Simulation summary

When an Ag dopant on a Cu site ($\mathrm{Ag_{Cu}}$) in Ti$_2$Ta$_2$Ru$_3$Cu (No. 160) (1 in 4) is calculated with PBEsol, the density of electronic states g(E) within roughly 0.4 eV on either side of the Fermi level is 0.777 states/eV per atom.
We ran HSE06 on a Cd dopant on an Al site ($\mathrm{Cd_{Al}}$) in NbCo$_4$Al (No. 216) (1 in 4) and found that its density of electronic states g(E) within roughly 0.4 eV on either side of the Fermi level is 0.372 states/eV per atom, its electron spin polarization in an energy window around E$_F$ is -21.54 %, its net spin magnetic moment per cell is 24.12 Bohr magnetons and its maximum spin magnetic moment on a single atom is 1.990 Bohr magnetons.
We ran HSE06 on a neutral C interstitial in SrPt6Ga4 (P-6m2) (33-atom cell) and found that its density of electronic states g(E) within roughly 0.4 eV on either side of the Fermi level is 0.299 states/eV per atom.
We ran PBEsol on the neutral Zr vacancy ($\mathrm{V_{Zr}}$) in ZrTa$_2$Nb$_3$ (No. 123) (24-atom cell) and found that its density of electronic states g(E) within roughly 0.4 eV on either side of the Fermi level is 1.406 states/eV per atom.
When Ti$_2$Ir$_3$Rh$_3$ (No. 187) is calculated with HSEsol, the density of electronic states g(E) within roughly 0.4 eV on either side of the Fermi level is 0.567 states/eV per atom.
We ran HSE06 on Ti8Ag4Al19Fe (I4/mmm) and found that its density of electronic states g(E) within roughly 0.4 eV on either side of the Fermi level is 0.317 states/eV per atom, its electron spin polarization in an energy window around E$_F$ is 2.60 % and its maximum spin magnetic moment on a single atom is 2.931 Bohr magnetons.
When the neutral Ru vacancy ($\mathrm{V_{Ru}}$) (site 2 of 3) in WRu$_5$Al$_4$ (No. 123) (40-atom cell) is calculated with PBEsol, the density of electronic states g(E) within roughly 0.4 eV on either side of the Fermi level is 0.688 states/eV per atom.
When Hf substituting for Sc (8-fold site) in Sc5Si3 (P63/mcm) (1 in 30) is calculated with MS1, the density of electronic states g(E) within roughly 0.4 eV on either side of the Fermi level is 0.586 states/eV per atom.
When V$_{15}$Ru (No. 221) is calculated with r2SCAN+SOC, the density of electronic states g(E) within roughly 0.4 eV on either side of the Fermi level is 1.423 states/eV per atom.
We ran r2SCAN+SOC on a neutral Zn vacancy in TiNbZn2 (P4/mmm) (32-atom cell) and found that its density of electronic states g(E) within roughly 0.4 eV on either side of the Fermi level is 0.711 states/eV per atom.
We ran HSE06 on a neutral Ge antisite on the Cu site ($\mathrm{Ge_{Cu}}$) (5-fold site) in Ca$_2$Cu$_3$ZnGe$_4$ (No. 115) (30-atom cell) and found that its density of electronic states g(E) within roughly 0.4 eV on either side of the Fermi level is 0.254 states/eV per atom.
When the neutral Bi vacancy ($\mathrm{V_{Bi}}$) in Y$_5$Ni$_2$Bi (No. 69) (32-atom cell) is calculated with vdW-DF2, the density of electronic states g(E) within roughly 0.4 eV on either side of the Fermi level is 1.106 states/eV per atom.